First-principles data

We ran PBEsol + non-self-consistent spin-orbit coupling on rescaled r2SCAN geometries on a free-standing (111) slab, 1.11 nm thick, of cubic iridium (Ir) (space group Fm-3m) (5 layers of atoms, upper face decorated with ordered oxygen adatoms (7.8 nm⁻²), J ∥ [10-1], T = 300 K) (remark: not checked against measurements) and found that its ballistic conductance per width is 18.6 G₀/nm, its ballistic conductance per cross-sectional area is 1.30 ×10¹⁵ S/m², its ratio to the bulk's ballistic conductance per area is 0.669, its ratio to the bulk's conductivity (at the same constant relaxation time) is 0.416 and its ratio to the clean film's ballistic conductance (along the same crystal direction) is 0.733.
When a free-standing (111) slab, 0.66 nm thick, of cubic elemental rhodium (Rh) (space group Fm-3m) (3 layers of atoms, upper face decorated with ordered oxygen adatoms (8 nm⁻²), J ∥ [1-21], T = 300 K) is calculated with RPBE on rescaled r2SCAN geometries (remark: not checked against measurements; functionals differ widely on its moments), the ballistic conductance per width (Fermi level shifted by -0.2 eV) is 13.3 G₀/nm, the ballistic conductance per width (Fermi level shifted by -0.1 eV) is 13.2 G₀/nm, the ballistic conductance per width (Fermi level shifted by +0.1 eV) is 12.5 G₀/nm and the ballistic conductance per width (Fermi level shifted by +0.2 eV) is 12.5 G₀/nm.
When a free-standing (111) slab, 0.62 nm thick, of cubic nickel disilicide (NiSi2) (space group Fm-3m) (6 atomic layers thick, terminated on each side by Si 0.78 Å above the next Ni plane before relaxation, ordered top-side Cl adsorption at 8×10¹⁴ atoms/cm², [10-1] transport at 300 K) is calculated with r²SCAN (remark: not checked against measurements), the ballistic conductance per width (Fermi level shifted by -0.2 eV) is 7.12 G₀/nm, the ballistic conductance per width (Fermi level shifted by -0.1 eV) is 7.13 G₀/nm, the ballistic conductance per width (Fermi level shifted by +0.1 eV) is 3.71 G₀/nm and the ballistic conductance per width (Fermi level shifted by +0.2 eV) is 3.34 G₀/nm.
We ran r²SCAN on a free-standing (10-10) slab, 0.7 nm thick, of hexagonal elemental ruthenium (Ru) (space group P6_3/mmc) ([1-210] transport at 300 K, ordered chlorine adlayer of 8.7 atoms per nm² on top of a slab of 6 atomic layers, each face cut at a plane of ruthenium 0.78 Å above the next plane) (remark: not checked against measurements; magnetic here, unlike the bulk, perhaps spuriously; functionals differ widely on its moments; the adsorbed atoms are so close that they probably repel and overlap) and found that its ballistic conductance per width is 12.3 G₀/nm, its ballistic conductance per cross-sectional area is 1.35 ×10¹⁵ S/m², its ratio to the bulk's ballistic conductance per area is 0.928, its ratio to the bulk's conductivity (at the same constant relaxation time) is 0.616, its share of the ballistic conductance in the majority spin channel is 47 % and its ratio to the clean film's ballistic conductance (along the same crystal direction) is 0.833.
When a free-standing (100) slab, 1.16 nm thick, of cubic elemental tantalum (Ta) (space group Im-3m) (d = 7 ML, current parallel to [001], T = 300 K) is calculated with PBEsol on rescaled r2SCAN geometries (remark: not checked against measurements), the ballistic conductance per width (Fermi level shifted by -0.2 eV) is 18.5 G₀/nm, the ballistic conductance per width (Fermi level shifted by -0.1 eV) is 17.2 G₀/nm, the ballistic conductance per width (Fermi level shifted by +0.1 eV) is 14.7 G₀/nm and the ballistic conductance per width (Fermi level shifted by +0.2 eV) is 12.5 G₀/nm.
We ran PBEsol on rescaled r2SCAN geometries on a free-standing 0.47 nm thick (100) film of Mo (space group Im-3m) (3 atomic layers, 300 K, current along [001]) (remark: not checked against measurements) and found that its ballistic conductance per width is 10.5 G₀/nm, its ballistic conductance per cross-sectional area is 1.74 ×10¹⁵ S/m², its ratio to the bulk's ballistic conductance per area is 1.32, its ratio to the bulk's conductivity (at the same constant relaxation time) is 0.777 and its share of the ballistic conductance in the majority spin channel is 61 %.
We ran RPBE on rescaled r2SCAN geometries on a free-standing 1.89 nm thick (111) film of Al3Sc (space group Pm-3m) (8 atomic layers, with 3.5 N atoms/nm² adsorbed in an ordered layer on the top face, 300 K, current along [10-1]) (remark: not checked against measurements) and found that its ballistic conductance per width (Fermi level shifted by -0.2 eV) is 10.0 G₀/nm, its ballistic conductance per width (Fermi level shifted by -0.1 eV) is 9.04 G₀/nm, its ballistic conductance per width (Fermi level shifted by +0.1 eV) is 7.60 G₀/nm and its ballistic conductance per width (Fermi level shifted by +0.2 eV) is 7.97 G₀/nm.
We ran RPBE on rescaled r2SCAN geometries on a free-standing (110) slab, 0.61 nm thick, of cubic nickel monoaluminide (NiAl) (space group Pm-3m) (3 layers of atoms, upper face decorated with ordered chlorine adatoms (8.6 nm⁻²), J ∥ [1-10], T = 300 K) (remark: not checked against measurements; the adsorbed atoms are so close that they probably repel and overlap) and found that its ballistic conductance per width (Fermi level shifted by -0.2 eV) is 3.94 G₀/nm, its ballistic conductance per width (Fermi level shifted by -0.1 eV) is 4.18 G₀/nm, its ballistic conductance per width (Fermi level shifted by +0.1 eV) is 5.58 G₀/nm and its ballistic conductance per width (Fermi level shifted by +0.2 eV) is 6.00 G₀/nm.